First-principles data

With LDA+SOC, we obtain for YLuCu2C2 (#69) (remark: doubtful: it includes the strain energy of another functional's geometry) an alloy formation enthalpy from the P42/mmc parent compounds YCuC and LuCuC of 3.884 meV per atom.

With optPBE-vdW, we obtain for YLu3Cu4C4 (#121) (remark: doubtful: it includes the strain energy of another functional's geometry) an alloy formation enthalpy from the P42/mmc parent compounds YCuC and LuCuC of 0.791 meV per atom.